We ran r2SCAN meta-GGA on an O atom (bonded to 3 Ga; 3.35 Å from the defect) at an O vacancy (charge +2; the missing O was bonded to 1 Ga and 2 Zn; nearest metals Ga at 2.3 Å, Zn at 2.9 Å, Ga at 2.9 Å, Zn at 2.9 Å and Ga at 3.3 Å) in amorphous oxide of Ga and Zn in the atomic ratio 5:1 (remark: not checked against measurements; a learned potential made the glass; without the cell's charged background, about 0.2 eV higher per unit of positive charge; with the core hole its sign may differ) and found that its initial-state oxygen 1s core-electron binding energy minus its mean value in the film without defects is -0.34 eV and its ΔE$_{B}$(O 1s, initial state) with respect to the same site in the defect-free cell is 0.13 eV.
We ran HISS + transition-state theory with a kT/h prefactor on near-interfacial V_O in an amorphous HfO$_{2}$/InGaZn$_{4}$O$_{7}$ bilayer, both layers amorphous (6.6 Å into the amorphous InGaZn4O7 from interface 2, total charge 0, reaction: the O vacancy + H2 → 2 H on its cations) (remark: one path at one site in one model; not checked against measurements) and found that its log10(k$_{forward}$ [s⁻¹]), ZPE included, at 125 °C is 3.4, its log10(k$_{forward}$ [s⁻¹]), ZPE included, at 400 °C is 7.5, its decadic logarithm of the ZPVE-corrected rate constant of the reverse reaction in s⁻¹ at 125 °C is -6.8 and its decadic logarithm of the ZPVE-corrected rate constant of the reverse reaction in s⁻¹ at 400 °C is 1.5.
We ran r2SCAN+rVV10 on the reaction Si-O + H2O → Si-OH + H-O of one molecule with one Si-O bond in amorphous MgSiO$_{3}$ network (at one 1.6 Å bond picked for a low transition state, with the attacked Si bonded to 4 O, and the leaving O to 1 Si and 3 Mg at angles of 116°, 118° and 139° to the bond, in the product) (remark: a learned potential made the glass; other bonds change too; the attacked bond doesn't fully break) and found that its Bader charge on the attacked Si atom is 3.23 e, its partial charge (Bader) on the leaving O is -1.55 e, its AIM charge on the oxygen atom from the reactant molecule is -1.44 e and its net Bader charge on the transferring H is 0.64 e.
When the reaction O-H* + Mo(NMe2)4 → O-Mo(NMe2)3* + HNMe2 (Mo(NMe2)4 = tetrakis(dimethylamido)molybdenum) on amorphous Al$_{2}$O$_{3}$ with 7.2×10¹⁴ OH/cm² (in-plane cell area 1.11 nm², pressure of the gas 10 Pa) is calculated with transition-state theory on rev-vdW-DF2//r2SCAN+rVV10 (remark: this method missed its lab check on sticking probabilities; a lower path may exist; a lower, reacted state exists; a structure isn't fully relaxed; one patch of a glass that a learned potential made; the slab has a lower form), the log10 of the site-normalised net rate (s⁻¹) at 150 °C, parallel reactions not considered is 4.2, the log10 of the site-normalised net rate (s⁻¹) at 250 °C, parallel reactions not considered is 3.5, the log10 of the site-normalised net rate (s⁻¹) at 350 °C, parallel reactions not considered is 2.2 and the log10 of the site-normalised net rate (s⁻¹) at 450 °C, parallel reactions not considered is 1.2.